Calculated properties

Mn3Co4Ru2Bi3 (Imm2); r²SCAN; ρ 11.35 g/cc; mean NN distance 2.664 Å; lattice parameter a 4.387 Å; lattice constant b 13.19 Å; unit cell dimension c 6.217 Å; average distance from Ru to its 8 nearest neighbors 2.708 Å
ZnRh2 (Fd-3m); PBEsol; atomic volume 14.9 Å³/atom